Calculated properties

matlockite-type SrBrF; hybrid DFT (HSE06); calculated least direct gap 6.47 eV